Calculated properties

PET-OMat-S (machine-learned potential) predicts that ordered In0.25Ga0.75As0.75Sb0.25 in Pm, #6 has an elastic Debye temperature of 264.8 K. LDA gives AlAuSe2 in P42/m, #84 an elastic Debye temperature of 127.2 K. PET-OMat-S (machine-learned potential) predicts that Al6PSb5 in Pmm2, #25 has an elastic Debye temperature of 300.9 K. LDA gives Li2BaCaAs2 in P-3m1 an elastic Debye temperature of 340.9 K. PBEsol predicts that Ga2In5Sb7 in R3m, #160 has an elastic Debye temperature of 205.5 K. PBEsol gives MgK2SiS4 in I-42m, #121 an elastic Debye temperature of 301.6 K. PBEsol predicts that YSc3In2N6 in P3m1 has an elastic Debye temperature of 645.6 K. PBEsol predicts that LuY2LaO6 in P3m1, #156 has an elastic Debye temperature of 337.5 K.